* CuNiSe$_{4}$ (C2/m, #12): r²SCAN calculated band gap 0.00 eV
* BiGaZrO$_{5}$ (C2/c, #15): HSE06 calculated band gap 3.12 eV